4H-SiC [P6₃mc], Au_Si center, 4H polytype, charge -2, spin 1/2, on the hexagonal site of Si, about Cs symmetry, nucleus: Si with 4 C at 1.84 to 1.90 Å, 3.07 Å from the atom with the most spin, mean of 2 alike
functional: r²SCAN on HSE06 geometries
remark: rough, as it's sensitive to the k-mesh; the isotropic part lacks core polarization
isotropic ²⁹Si hyperfine coupling a: 17.1 MHz
axial ²⁹Si hyperfine coupling b (A∥ = a + 2b): -0.55 MHz

InGaZnO₄ in a low-density amorphous state at 5.24 g/cm³, H atom (neighbours Zn at 1.57 Å (which has 2 O), In at 2.08 Å (4 O); nearest O at 2.75 and 2.81 Å) at an O vacancy with one H 3.8 Å away (charge 0; as H on metal; the missing O was bonded to 1 In and 2 Zn; the metals nearest to the vacant site are Zn at 1.8 Å, In at 1.9 Å, Zn at 2.1 Å, Zn at 2.5 Å and Zn at 3.2 Å)
functional: LAK on r²SCAN geometries
remark: a learned potential made the glass; this form is never the stable one in HSE06
net s spin on the atom (in its PAW sphere): 0.001 electrons

gas-phase dissociative ionization e⁻ + Ge(hmds)2 → Ge(hmds) + hmds⁺ (rearranged) + 2 e⁻, hmds: bis(trimethylsilyl)amido
functional: B2GP-PLYP-D3(BJ)//ωB97X-D3(BJ)
remark: not checked against measurements
thermochemical threshold energy at 0 K: 9.25 eV

reactant-side complex (gas-phase silylation, InF₃ + SiHCl₃ → In(SiCl₃)F₂ + HF), multiplicity: singlet
functional: ωB97X-D3(BJ)
H-F distance (bond that the reaction forms): 2.58 Å
H-F Mayer bond order (bond that the reaction forms): 0.00